r2SCAN predicts that Zr on Ru's site in amorphous Ru46W28N26 (mean over sites) (remark: a learned potential made the glass) has an electrons lost by Zr according to Bader charge analysis of 1.70 e, a QTAIM atomic volume of Zr of 11.9 Å^3, a Zr magnetic moment of 0 μ_B and a nearest-neighbour distance from Zr of 2.11 Å. G0W0@ωB97X-D3(BJ)//ωB97X-D3(BJ) gives gaseous IrCl(CO)3 (name: tricarbonylchloroiridium) (remark: not checked against measurements) a BE of occupied level 13 (levels counted from the highest, degeneracies grouped) of 19.7 eV, a BE of occupied level 14 (levels counted from the highest, degeneracies grouped) of 20.1 eV, a BE of occupied level 15 (levels counted from the highest, degeneracies grouped) of 20.6 eV, a BE of occupied level 16 (levels counted from the highest, degeneracies grouped) of 23.7 eV, a BE of occupied level 17 (levels counted from the highest, degeneracies grouped) of 35.3 eV and a BE of occupied level 18 (levels counted from the highest, degeneracies grouped) of 36.3 eV.